First-principles data

RPBE on r2SCAN+rVV10 geometries predicts that one Ru atom on free-standing pristine monolayer 1H-MoS2, at 6% biaxial tension (remark: not checked against measurements; may not be converged; a trap on the path costs more to leave; assumes that the spin changes freely) has a trans-sheet penetration energy barrier measured from the as-landed position of 0.67 eV.
RPBE on rev-vdW-DF2 geometries predicts that V adatom on a free-standing 1H-NbS2 monolayer containing a single top-layer S vacancy (remark: not checked against measurements) has a through-sheet diffusion barrier from above, starting at the landing site of 1.24 eV and an out-of-plane diffusion barrier across the sheet from the bottom side, from the landing site of 1.68 eV.
RPBE on rev-vdW-DF2 geometries gives single Pd atom on freestanding 1H-TaS2 monolayer with an S divacancy formed by removing the top and bottom S atoms of one column (remark: not checked against measurements; leaving the opening costs more) a trans-sheet penetration energy barrier measured from the as-landed position of 1.48 eV.
rev-vdW-DF2 on r2SCAN+rVV10 geometries gives Sn adatom on a free-standing graphene monolayer with one missing C atom (remark: not checked against measurements) a trans-sheet penetration energy barrier measured from the as-landed position of 4.59 eV.
r2SCAN+rVV10 predicts that one Ni atom on free-standing monolayer h-BN with a four-atom hole (one N and its three neighbours) whose 6 rim atoms each carry one H (remark: not checked against measurements; a trap on the path costs more to leave) has a trans-sheet penetration energy barrier measured from the as-landed position of 0.76 eV.
RPBE on r2SCAN+rVV10 geometries predicts that a single Pt atom on freestanding graphene containing a 21.8° tilt grain boundary composed of 5-7 rings (remark: not checked against measurements; assumes that the spin changes freely) has a trans-sheet penetration energy barrier measured from the as-landed position of 4.67 eV.
HSE06+rVV10 on r2SCAN+rVV10 geometries predicts that single Ni atom on unsupported 1H-phase MoS2 monolayer with one Mo atom removed (remark: not checked against measurements; leaving the opening costs more) has a trans-sheet penetration energy barrier measured from the as-landed position of 0.10 eV.
rev-vdW-DF2 on r2SCAN+rVV10 geometries predicts that Sb single atom + V_Se(top) + V_Se(bottom), nearest pair, in free-standing 1T-PtSe2 monolayer (remark: not checked against measurements; leaving the opening costs more) has a trans-sheet penetration energy barrier measured from the as-landed position of 1.63 eV.
HSE06+rVV10 on r2SCAN+rVV10 geometries predicts that one Rh atom on free-standing pristine monolayer 1T-TiS2 (remark: not checked against measurements) has a trans-sheet penetration energy barrier measured from the as-landed position of 1.64 eV.
r2SCAN+rVV10 predicts that one K atom on free-standing monolayer 1T-PtSe2 with one Pt vacancy (remark: not checked against measurements; the highest hop lies on one face, not in the crossing) has a through-sheet diffusion barrier from above, starting at the landing site of 1.30 eV and an out-of-plane diffusion barrier across the sheet from the bottom side, from the landing site of 1.49 eV.
RPBE on r2SCAN+rVV10 geometries predicts that one Sn adatom on free-standing monolayer 1H-MoS2 with one Mo replaced by Nb (remark: not checked against measurements) has a trans-sheet penetration energy barrier measured from the as-landed position of 6.98 eV.
RPBE on r2SCAN+rVV10 geometries predicts that a single Mg adatom on free-standing monolayer h-BN containing a B monovacancy with its 3 edge atoms substituted by O (remark: not checked against measurements) has a trans-sheet penetration energy barrier measured from the as-landed position of 2.77 eV.
HSE06+rVV10 on r2SCAN+rVV10 geometries predicts that one Nb atom on substrate-free monolayer 1H-WS2 with a W-centred vacancy including three of its first-shell S atoms (cut from the top face) (remark: not checked against measurements; leaving the opening costs more) has a through-sheet diffusion barrier from above, starting at the landing site of 0.08 eV and an out-of-plane diffusion barrier across the sheet from the bottom side, from the landing site of 0.80 eV.
HSE06+rVV10 on r2SCAN+rVV10 geometries predicts that single Cs atom on freestanding monolayer h-BN with a divacancy (remark: not checked against measurements) has a trans-sheet penetration energy barrier measured from the as-landed position of 5.60 eV.
RPBE on r2SCAN+rVV10 geometries gives isolated Ir atom on substrate-free single-layer h-BN with a 21.8° misorientation tilt boundary of pentagons and heptagons having homonuclear B-B bonds (remark: not checked against measurements) a through-sheet diffusion barrier from above, starting at the landing site of 2.66 eV and an out-of-plane diffusion barrier across the sheet from the bottom side, from the landing site of 2.66 eV.
r2SCAN+rVV10 gives single Ru atom on freestanding 1H-MoSe2 monolayer with an Se divacancy formed by removing the top and bottom Se atoms of one column (remark: not checked against measurements; leaving the opening costs more) a trans-sheet penetration energy barrier measured from the as-landed position of 1.35 eV.